Computed values

1. hydrogenated amorphous silicon carbide (SiC:H) with 42% H (modelled as Si40C44H60), reaction Si-H + HF → Si-F + H2 of one molecule with one Si-H bond, at one 1.49 Å bond picked as typical, with the attacked Si bonded to 2 H and 2 C, and the leaving H to 1 Si, at the transition state: r2SCAN+rVV10 (remark: the glass is a bond-switching model) imaginary wavenumber with the rest of the glass held still 732 cm-1, distance from the attacked Si to the leaving H 1.73 Å, distance from the attacked Si to the molecule's F 2.12 Å, distance from the molecule's F to the transferred H 1.28 Å, distance from the leaving H to the transferred H 0.91 Å
2. OSG (SiCOH) with a Si-CH2-Si to Si-O-Si ratio of 1:3 (Si32C16O48H32 cell), reaction Si-C + HCl → Si-Cl + H-C of one molecule with one Si-C bond, at the transition state for a single 1.87 Å bond selected for its low TS energy, attacked Si coordinated by 2 O and 2 C, leaving C by 2 H and 2 Si at 109°, 110° and 111° to that bond: r2SCAN+rVV10 (remark: the glass is a bond-switching model) imaginary wavenumber with the rest of the glass held still 93 cm-1, distance from the attacked Si to the leaving C 2.38 Å, distance from the attacked Si to the molecule's Cl 2.86 Å, distance from the molecule's Cl to the transferred H 2.17 Å, distance from the leaving C to the transferred H 1.16 Å
3. SiOCN (amorphous, 11 at% H, model formula Si40O40N18C10H14), reaction Si-O + H2 → Si-H + H-O of one molecule with one Si-O bond, at one 1.68 Å bond picked for a low transition state, with the attacked Si bonded to 2 O, 1 N and 1 C, and the leaving O to 2 Si at an angle of 153° to the bond, at the transition state: r2SCAN+rVV10 (remark: the glass is a bond-switching model) imaginary wavenumber with the rest of the glass held still 998 cm-1, distance from the attacked Si to the leaving O 2.00 Å, distance from the attacked Si to the molecule's attacking H 1.70 Å, distance from the molecule's attacking H to the transferred H 1.04 Å, distance from the leaving O to the transferred H 1.20 Å
4. amorphous hydrogenated silicon carbonitride (a-SiCN:H) containing 39 at.% hydrogen (Si36N22C28H54 model), reaction Si-CH3 + NH3 → Si-NH2 + CH4 of one molecule with one Si-CH3 bond, at the transition state for a single 1.87 Å bond selected for its low TS energy, attacked Si coordinated by 2 N and 2 C, leaving C by 3 H and 1 Si at 109°, 110° and 114° to that bond: r2SCAN+rVV10 (remark: the glass is a bond-switching model) imaginary wavenumber with the rest of the glass held still 737 cm-1, distance from the attacked Si to the leaving C 2.54 Å, distance from the attacked Si to the molecule's N 1.88 Å, distance from the molecule's N to the transferred H 1.12 Å, distance from the leaving C to the transferred H 1.66 Å
5. a-SiOC (9 at.% C, H-free, Si42C10O64 supercell), reaction Si-O + H2O → Si-OH + H-O of one molecule with one Si-O bond, in the transition-state structure for one 1.67 Å bond of the attacked SiO4 unit, selected for a low-energy TS, the leaving O bridging 2 Si at an angle of 133°: r2SCAN+rVV10 (remark: the glass is a bond-switching model) imaginary wavenumber with the rest of the glass held still 771 cm-1, distance from the attacked Si to the leaving O 2.03 Å, distance from the attacked Si to the molecule's O 1.78 Å, distance from the molecule's O to the transferred H 1.13 Å, distance from the leaving O to the transferred H 1.31 Å
6. porous organosilicate glass (SiCOH) with a CH3:Si ratio of 2:3 (Si27C18O45H54 model), reaction Si-CH3 + H2O → Si-OH + CH4 of one molecule with one Si-CH3 bond, at one 1.84 Å bond picked for a low product, with the attacked Si bonded to 3 O and 1 C, and the leaving C to 3 H and 1 Si at angles of 110°, 111° and 111° to the bond, at the transition state: r2SCAN+rVV10 (remark: the glass is a bond-switching model) imaginary wavenumber with the rest of the glass held still 1057 cm-1, distance from the attacked Si to the leaving C 2.17 Å, distance from the attacked Si to the molecule's O 1.87 Å, distance from the molecule's O to the transferred H 1.28 Å, distance from the leaving C to the transferred H 1.33 Å
7. amorphous SiO_x (x = 1.75) in a supercell of composition Si40O70, reaction Si-Si + H2O → Si-OH + H-Si of one molecule with one Si-Si bond, at one 2.35 Å bond picked for a low product and as typical, with the attacked Si bonded to 3 O and 1 Si, and the leaving Si to 3 O and 1 Si at angles of 102°, 103° and 132° to the bond, at the transition state: r2SCAN+rVV10 (remark: the glass is a bond-switching model; other bonds change too) imaginary wavenumber with the rest of the glass held still 1200 cm-1, distance from the attacked Si to the leaving Si 2.64 Å, distance from the attacked Si to the molecule's O 1.93 Å, distance from the molecule's O to the transferred H 1.29 Å, distance from the leaving Si to the transferred H 1.72 Å
8. SiBCN (amorphous, 8 at% H, model formula Si28B24N54C8H10), reaction Si-C + H2 → Si-H + H-C of one molecule with one Si-C bond, saddle-point configuration for scission of one 1.9 Å bond selected as typical, 2 N and 2 C on the attacked Si, 2 B and 2 Si on the outgoing C, whose other bonds start at 95°, 115° and 130° to it: r2SCAN+rVV10 (remark: the glass is a bond-switching model; other bonds change too) imaginary wavenumber with the rest of the glass held still 1174 cm-1, distance from the attacked Si to the leaving C 2.27 Å, distance from the attacked Si to the molecule's attacking H 1.61 Å, distance from the molecule's attacking H to the transferred H 0.96 Å, distance from the leaving C to the transferred H 1.45 Å